Computed values

Ca2Pt3AgGe4 in P-4m2, neutral Pt-on-Ge antisite (site 1 of 3), 30-atom cell by HISS → near-Fermi-level density of states (DOS, window half-width ≈ 0.4 eV) 0.369 states/eV per atom
hexagonal NbSe2 in P63/mmc by r²SCAN+SOC → near-Fermi-level density of states (DOS, window half-width ≈ 0.4 eV) 0.607 states/eV per atom
tetragonal BaCa4Zn in P4/mmm, H_i⁰, 24-atom cell by GGA-PBEsol → near-Fermi-level density of states (DOS, window half-width ≈ 0.4 eV) 1.128 states/eV per atom
tetragonal Ca2Cu4Zn3Al in P-4m2 by r²SCAN → near-Fermi-level density of states (DOS, window half-width ≈ 0.4 eV) 0.416 states/eV per atom
hexagonal Ca2AuCuP2 in P-6m2 by SCAN+rVV10 → near-Fermi-level density of states (DOS, window half-width ≈ 0.4 eV) 0.218 states/eV per atom
Ti6Ga2C in P-62m, neutral C-on-Ga antisite, 27-atom cell by SOGGA11 → near-Fermi-level density of states (DOS, window half-width ≈ 0.4 eV) 0.929 states/eV per atom
orthorhombic Sr5Pd2Ag in Fmmm, V_Sr⁰ (4-fold site), 32-atom cell by HISS → near-Fermi-level density of states (DOS, window half-width ≈ 0.4 eV) 0.514 states/eV per atom
Ni5GeSi in P4/mmm, Sn substituting for Ge, 1 in 4 by HSE → near-Fermi-level density of states (DOS, window half-width ≈ 0.4 eV) 0.191 states/eV per atom
delafossite PtCoO2, Ga_Pt, 1 in 7 by HSE (remark: doubtful) → near-Fermi-level density of states (DOS, window half-width ≈ 0.4 eV) 0.065 states/eV per atom
trigonal HfTaNbC3 in P3m1 by GGA-PBEsol → near-Fermi-level density of states (DOS, window half-width ≈ 0.4 eV) 0.409 states/eV per atom
orthorhombic AuCu2SbS4 in Fmm2 by r²SCAN → near-Fermi-level density of states (DOS, window half-width ≈ 0.4 eV) 0.210 states/eV per atom
trigonal Ni2In3 in P-3m1, Na_Ni, 1 in 12 by HSE → near-Fermi-level density of states (DOS, window half-width ≈ 0.4 eV) 0.264 states/eV per atom
tetragonal RuCuAl4 in I4/mmm, V_Al⁰, 24-atom cell by r²SCAN+rVV10 → near-Fermi-level density of states (DOS, window half-width ≈ 0.4 eV) 0.407 states/eV per atom
ZrTiSe2Te2 in P3m1, neutral Te vacancy (next to 3 Zr), 24-atom cell by TASK → near-Fermi-level density of states (DOS, window half-width ≈ 0.4 eV) 0.443 states/eV per atom
Ag2HgSiSe3Te in Cm, S substituting for Se (site 2 of 2), 1 in 12 by GGA-PBEsol → near-Fermi-level density of states (DOS, window half-width ≈ 0.4 eV) 0.144 states/eV per atom
monoclinic Ba2LaZrO6 in C2/m by WC → near-Fermi-level density of states (DOS, window half-width ≈ 0.4 eV) 0.923 states/eV per atom
trigonal Si5C in P-3m1, V_Si⁰ (site 2 of 5), 36-atom cell by r²SCAN → near-Fermi-level density of states (DOS, window half-width ≈ 0.4 eV) 0.145 states/eV per atom
hexagonal Sr3RhN3 in P63/m, In_Rh, 1 in 4 by r²SCAN → near-Fermi-level density of states (DOS, window half-width ≈ 0.4 eV) 0.570 states/eV per atom
cubic La4PoTe3 in Pm-3m by r²SCAN → near-Fermi-level density of states (DOS, window half-width ≈ 0.4 eV) 0.702 states/eV per atom
hexagonal Y3InN2 in P63/mmc by HSE12 → near-Fermi-level density of states (DOS, window half-width ≈ 0.4 eV) 0.260 states/eV per atom
rhombohedral Nb3Mo4 in R-3, W_Nb, 1 in 12 by rMS-RPBEl → near-Fermi-level density of states (DOS, window half-width ≈ 0.4 eV) 0.581 states/eV per atom
Ti5Rh3 in P63/mcm, neutral Rh vacancy, 32-atom cell by SCAN → near-Fermi-level density of states (DOS, window half-width ≈ 0.4 eV) 1.140 states/eV per atom
FeV2O4 in Fd-3m, Ti substituting for V, 1 in 8 by HSE → near-Fermi-level density of states (DOS, window half-width ≈ 0.4 eV) 0.013 states/eV per atom, total spin magnetic moment of the cell 1 μB, maximum local spin moment 3.369 μB
orthorhombic Ta6Cr5Mn in Immm by HSE → near-Fermi-level density of states (DOS, window half-width ≈ 0.4 eV) 0.784 states/eV per atom
tetragonal PdIn2 in I4/mcm, N_i⁰, 24-atom cell by r²SCAN+SOC → near-Fermi-level density of states (DOS, window half-width ≈ 0.4 eV) 0.378 states/eV per atom
cubic NiAu7 in Fm-3m by HISS (remark: doubtful: the average over energy may be far from the value at the Fermi level itself, and can even change the other way) → near-Fermi-level density of states (DOS, window half-width ≈ 0.4 eV) 0.251 states/eV per atom
tetragonal Nb2RhCo in P4/mmm, V_Nb⁰, 32-atom cell by GGA-PBEsol → near-Fermi-level density of states (DOS, window half-width ≈ 0.4 eV) 0.983 states/eV per atom
orthorhombic Pt2AgCuAl4 in Pmm2 by r²SCAN → near-Fermi-level density of states (DOS, window half-width ≈ 0.4 eV) 0.275 states/eV per atom
trigonal Nb4MoCN4 in P3m1 by optB88-vdW → near-Fermi-level density of states (DOS, window half-width ≈ 0.4 eV) 0.194 states/eV per atom
TaNbRu6 in I4/mmm, neutral Ta vacancy, 32-atom cell by r²SCAN → near-Fermi-level density of states (DOS, window half-width ≈ 0.4 eV) 1.109 states/eV per atom
cubic HfTiFeIr in F-43m, Hf_Ir⁰, 32-atom cell by GGA-PBEsol → near-Fermi-level density of states (DOS, window half-width ≈ 0.4 eV) 0.728 states/eV per atom, spin polarization ratio near the Fermi energy 25.61 %, total spin magnetic moment of the cell 5.101 μB, maximum local spin moment 1.224 μB
trigonal Ti2MoC2Si in P3m1, V_Si⁰ (12-fold site), 48-atom cell by GGA-PBEsol → near-Fermi-level density of states (DOS, window half-width ≈ 0.4 eV) 0.446 states/eV per atom